Calculated properties

* TiMo3S5Se3 (Cm): r2SCAN+D3(BJ) lattice constant a 25.42 angstrom, length of lattice vector b 3.248 angstrom, c-axis length 5.667 angstrom
* Mo3Co3Al2 (R32), Pb atom occupying an Al lattice site (Pb(Al)), on 1 of 8 sublattice sites: N12 (remark: doubtful: it includes the strain energy of another functional's geometry) substitutional energy 2.25 eV
* calcium hydride fluoride (F-43m): r2SCAN+rVV10 (remark: doubtful: it includes the strain energy of another functional's geometry) mixing enthalpy with respect to Fm-3m CaF2 and Fm-3m CaH2 11.11 meV per atom
* Ba4CaSn3O12 (Im-3m): r2SCAN meta-GGA mean density of states in a window of roughly ±0.4 eV centred on E_F 0.726 states/eV per atom